Simulation summary

formula; symmetry; theory; incompressibility [GPa]
Zr3RuZn2 intermetallic; P4/mmm, tetragonal; r2SCAN; 135
Ta5W4Pd intermetallic; P4/mmm, tetragonal; PBEsol; 252
C2MoSi; R3m, rhombohedral; PBEsol; 224
Fe3CoNi4 intermetallic; R3m, rhombohedral; PET-OMat-S (machine-learned potential); 43